First-principles data

Hg<sub>2</sub>SSe in P3m1 by PET-MAD-S 1.6 (machine-learned potential) (remark: without LO-TO splitting) → highest zone-center phonon frequency 262 cm-1